Crystal & Symmetry & Case & Functional & Calculated band-gap energy [eV] & experiment \\
\hline
Fe2PtB2 (iron platinum boride) & No. 127 & - & PBEsol & 0.0 & - \\
In4GaP5 & I-4 & (100) surface, 9.1 Å film & HSE06 & 1.7 & bulk Ga0.2In0.8P (alloy, F-43m): band gap = 1.54 eV (single crystal, 300 K, direct, absorption) \\
Zr2TaSi2 & P4/mbm & (100) surface, 10.2 Å film & PBEsol & 0.0 & - \\
MgSnP (magnesium tin phosphide) & - & (10-11)-oriented film, thickness ≈ 8 Å, indices referred to the ordered cell, Si substituted for the outermost Sn & r2SCAN & 0.0 & - \\